Compound, Symmetry, System, Functional, Remark, Result
adsorbate-free β-Ga2O3(010), -, "C atom (in C4F5; bonded to F and 2 C, and to Ga of the surface) of reacted hexafluorobutadiene (split into F (on Ga) and C4F5 (on Ga and O)), adsorbed at an areal density of 0.73/nm²", r2SCAN on r2SCAN+rVV10 geometries, "the surface is metastable, as it has a lower form; other products may be lower", "Bader charge of C (ground state) 0.40 e; Bader charge of C (with the core hole, counting its charge) -0.35 e; adsorbate's gain of Bader electrons with the core hole (which overstates the charge transfer) 0.55"
"hydroxylated α-Al2O3(0001), with 5.1 terminal OH and 5.1 bridging OH per nm²", -, "C atom (bonded to 3 H and C) of intact adsorbed acetic acid, coverage 0.73 per nm²", r2SCAN on r2SCAN+rVV10 geometries, a bond of the surface opens, "Bader charge of C (ground state) 0.02 e; Bader charge of C (with the core hole, counting its charge) -1.12 e; adsorbate's gain of Bader electrons with the core hole (which overstates the charge transfer) 0.11"
VSi2, P6222, "interstitial C, most stable site, C next to 4 Si and 4 V", r²SCAN, -, Bader charge of C -2.65 e; Bader volume of C 13.0 Å³
bare anatase TiO2(101), -, "C atom (bonded to 3 H and O) of intact adsorbed SiMe3(OMe), coverage 0.86 per nm²", r2SCAN on r2SCAN+rVV10 geometries, -, "Bader charge of C (ground state) 0.41 e; Bader charge of C (with the core hole, counting its charge) -0.64 e; adsorbate's gain of Bader electrons with the core hole (which overstates the charge transfer) 0.10"
4H-SiC, -, "fluorine–germanium complex (F(i)–Ge(Si)), polytype 4H, defect charge -1, Si position with 4-fold C coordination at 1.88-1.89 Å", r²SCAN, -, Bader charge of C (one atom 3.0 Å from the defect's centre) -2.49 e; Bader charge of Si (mean over 2 atoms 3.1 Å from the defect's centre) 2.79 e; Bader charge of C (mean over 2 atoms 3.3 Å from the defect's centre) -2.74 e; Bader charge of Si (mean over 2 atoms 3.4 Å from the defect's centre) 2.79 e; Bader charge of Si (one atom 4.0 Å from the defect's centre) 2.78 e; Bader charge of Si (one atom 4.6 Å from the defect's centre) 2.79 e
bare Ru(0001) slab, -, "C atom (in C14H18Ru; bonded to 2 C and Ru, and to Ru of the surface) of reacted Ru(EtCp)2 (rearranged), adsorbed at an areal density of 0.99/nm²", r2SCAN on r2SCAN+rVV10 geometries, other products may be lower, "Bader charge of C (ground state) -0.23 e; Bader charge of C (with the core hole, counting its charge) -1.03 e; adsorbate's gain of Bader electrons with the core hole (which overstates the charge transfer) 0.93"
(101)-oriented α-cristobalite SiO2 with a single-silanol surface concentration of 4.9 × 10¹⁴ cm⁻², -, "C atom (bonded to 3 C) of intact adsorbed Sc(MeCp)3, adsorbed at an areal density of 0.61/nm²", r2SCAN on r2SCAN+rVV10 geometries, "partly dissociated, with a bond stretched by over 18%", "Bader charge of C (ground state) -0.06 e; Bader charge of C (with the core hole, counting its charge) -1.24 e; adsorbate's gain of Bader electrons with the core hole (which overstates the charge transfer) 0.08"
bare Co(0001) slab, -, "C atom (bonded to N and 2 C) of intact adsorbed benzotriazole, adsorbed at an areal density of 1.19/nm²", r2SCAN on r2SCAN+rVV10 geometries, -, "Bader charge of C (ground state) 0.41 e; Bader charge of C (with the core hole, counting its charge) -0.81 e; adsorbate's gain of Bader electrons with the core hole (which overstates the charge transfer) 0.87"
pristine GaN (10-10) facet, -, "C atom (bonded to 3 C) of intact adsorbed Pt(MeCp)Me3, adsorbed at an areal density of 1.01/nm²", r2SCAN on r2SCAN+rVV10 geometries, "partly dissociated, with a bond stretched by over 18%; at best metastable, as a reacted form is lower", "Bader charge of C (ground state) -0.09 e; Bader charge of C (with the core hole, counting its charge) -1.21 e; adsorbate's gain of Bader electrons with the core hole (which overstates the charge transfer) 0.27"
bare C54-TiSi2(001), -, "C atom (bonded to O and S, and to Si and Ti of the surface) of intact adsorbed COS, coverage 0.64 per nm²", r2SCAN on r2SCAN+rVV10 geometries, "the thin slab distorts; the surface is metastable, as it has a lower form; partly dissociated, with a bond stretched by over 18%", "Bader charge of C (ground state) -0.26 e; Bader charge of C (with the core hole, counting its charge) -0.81 e; adsorbate's gain of Bader electrons with the core hole (which overstates the charge transfer) 0.90"
2×1-reconstructed Si(100) slab with both atoms of every dimer singly F-terminated, -, "C atom (bonded to H, 2 C and O) of intact adsorbed AlMe2(OiPr), adsorbed at an areal density of 0.85/nm²", r2SCAN on r2SCAN+rVV10 geometries, "at best metastable, as a reacted form is lower; less sure, as electrons probably drifted into a level that the hole pulls down", "Bader charge of C (with the core hole, counting its charge) -0.67 e; adsorbate's gain of Bader electrons with the core hole (which overstates the charge transfer) 0.22"
bare Ir(111) slab, -, "C atom (in CH3; bonded to 3 H, and to Ir of the surface) of the adsorbed product of the step OMe* → O* + CH3* (earlier: OMe is adsorbed alone), adsorbed at an areal density of 0.98/nm²", r2SCAN on r2SCAN+rVV10 geometries, the product may have lower forms, "Bader charge of C (ground state) -0.21 e; Bader charge of C (with the core hole, counting its charge) -1.10 e; adsorbate's gain of Bader electrons with the core hole (which overstates the charge transfer) 0.70"
F-terminated amorphous HfO2 (6.7 F nm⁻²), -, "C atom (bonded to 2 H, O and C) of intact adsorbed EtOH, adsorbed at an areal density of 0.84/nm²", r2SCAN on r2SCAN+rVV10 geometries, "one small patch, and a learned potential made the glass; the surface is metastable, as it has a lower form; a bond of the surface opens", "Bader charge of C (ground state) 0.50 e; Bader charge of C (with the core hole, counting its charge) -0.57 e; adsorbate's gain of Bader electrons with the core hole (which overstates the charge transfer) 0.11"
"La2O3(0001) (hexagonal phase, clean surface)", -, "C atom (bonded to 3 H and C) of intact adsorbed EtSH, adsorbed at an areal density of 0.83/nm²", r2SCAN on r2SCAN+rVV10 geometries, "at best metastable, as a reacted form is lower", Bader charge of C (ground state) 0.03 e
"O/TiN(111) (1 ML in bulk-continuation N sites, 1/3 of the O present as OH)", -, "C atom (in C12H35HfN4; bonded to 3 H and C; one of 4 alike) of reacted Hf(NEtMe)4 (turned into C12H35HfN4 (with H3 from the slab, on O)), adsorbed at an areal density of 0.62/nm²", r2SCAN on r2SCAN+rVV10 geometries, an idealized termination; other products may be lower, Bader charge of C (ground state) -0.03 e; range of the initial-state C 1s shifts over the like atoms (highest less lowest) 0.48 eV
hydroxylated m-ZrO2(-111) at a bridging OH coverage of 4.5 nm⁻², -, "C atom (bonded to 2 H, N and C; one of 4 alike) of intact adsorbed SiH2(NEt2)2, adsorbed at an areal density of 0.75/nm²", r2SCAN on r2SCAN+rVV10 geometries, a bond of the surface opens, "Bader charge of C (ground state) 0.32 e; Bader charge of C (with the core hole, counting its charge) -0.76 e; adsorbate's gain of Bader electrons with the core hole (which overstates the charge transfer) 0.15; range of the initial-state C 1s shifts over the like atoms (highest less lowest) 0.28 eV"